First-principles data

r²SCAN run on Nb₅As₂Se₂(101̄) slab (C2/m, #12) (remark: on (10−1), C next to As and Nb, O to Nb) finished: r²SCAN barrier height E_b for dissociative chemisorption of gaseous CO = 1.38 eV, DFT-r2SCAN reaction barrier for CO dissociation from the adsorbed molecular precursor = 2.71 eV, r2SCAN transition-state energy for CO dissociation = 1.38 eV, r2SCAN dissociative adsorption energy of CO (adjacent fragments) = -0.06 eV